At the r2SCAN+rVV10 level, C incorporated on the P sublattice (C_P) (next to 1 Al, 2 B and 1 P) in AlBP2 (C2/m) (sublattice concentration 1/24) shows a DOS near EF (about ±0.4 eV) of 0.067 states/eV per atom.
At the DFT-r2SCAN level, a neutral Al-on-Cu antisite (Al_Cu) in Ti2CuAl (Pmmm) (32-atom supercell, referenced to the pure elements) (remark: doubtful: it includes the strain energy of another functional's geometry) shows an E_f of -0.67 eV.
According to AM05, the (001) diamond cubic Si surface (Fd-3m) (slab thickness 4.1 Å, H-passivated) (remark: doubtful: it includes the strain energy of another functional's geometry) has a surface energy referenced to the bulk and molecular H2 of 0.486 J/m².
At the DFT-HSE06 level, the (11-20) MgCdTe2 surface (R3m) (d_slab = 9.2 Å) shows a computed electronic band gap of 2.75 eV.
According to DFT-r2SCAN, a neutral vacancy on the O sublattice (V_O) (site 4 of 6) in Mg3Zn5O8 (Cm) (32-atom supercell) has a computed largest spacing between adjacent energy levels near the Fermi level of 2.335 eV and a computed energy of the lowest unoccupied state relative to the highest occupied state of 2.335 eV.
At the DFT-PBEsol level, Ga3AlAs3Sb (Cm) shows an average volume per atom of 24.4 Å3/atom.
According to MACE-MPA-0 (machine-learned potential), P incorporated on the N sublattice (P_N) (site 4 of 6) in In2GaAl3N6 (P3m1) (sublattice concentration 1/18) has an energy of substitution of 2.30 eV.
At the rVV10 level, Ge4SSe3 (Pm) shows a unit cell dimension a of 4.508 Å, a b lattice parameter of 3.889 Å and a c-axis lattice parameter of 11.13 Å.
According to DFT-PBEsol, Hf4ZrTiN4 (Pm) has an enthalpy of formation of -1.57 eV/atom.
According to DFT-PBE, C incorporated on the N sublattice (C_N) in GaAlN2 (R-3m) (25% C doping) has a unit cell dimension a of 2.952 Å, a c-axis lattice parameter of 14.91 Å, a mean distance between the dopant and its 6 nearest neighbours of 2.166 Å and a relative change in mean atomic volume of 3.195 %.
At the DFT-PBEsol level, SiWO4 (Cmmm) shows an enthalpy of formation of -2.30 eV/atom.
At the DFT-PBE level, Cd substituting for In (next to 6 Sb) in InSb (Cmcm) (1 in 12) shows a unit cell dimension a of 6.128 Å, a b lattice parameter of 6.189 Å, a c-axis lattice parameter of 18.61 Å, a mean distance between the dopant and its 6 nearest neighbours of 3.158 Å and a relative change in mean atomic volume of -0.285 %.
According to DFT (LDA), the (10-10) surface of hexagonal Na3Bi (P63/mmc) (9.4 Å film) has a work function φ of 3.28 eV.
At the DFT-PBEsol level, ScNbC2 (R-3m) (biaxially strained by +1% in the (0001) plane ({111} in cubic notation)) shows a DOS near EF (about ±0.4 eV) of 0.178 states/eV per atom.
At the DFT-PBE level, Si incorporated on the Al sublattice (Si_Al) in GaAlAs2 (P-4m2) (+2% (001) epitaxial strain, dopant fraction 1/8) shows an energy of substitution of 1.76 eV.
At the DFT-PBEsol level, the (11-20) surface of MgCdSSe (P3m1) (4.2 Å film) shows a mean distance to the closest neighbouring atom of 2.430 Å, a slab thickness between the outermost nuclei of 2.564 Å and a shortest interatomic distance d_min of 2.383 Å.